DFT results

| Crystal | System | Functional | Strain energy [meV atom⁻¹] | Uniaxial tensile stress (negative in compression) [GPa] |
|---|---|---|---|---|
| B1 ZnO | under uniaxial strain of -1.5% in the [001] direction | DFT (r2SCAN) | 1.012 | -2.267 |